SiMe3(OEt) adsorbed on Ru(0001), with a full layer of H in fcc hollows, intact molecule, surface coverage 0.99 nm^-2 | r²SCAN+rVV10 | shortest nonbonded H···Ru distance between adsorbate H and surface Ru: 2.94 Å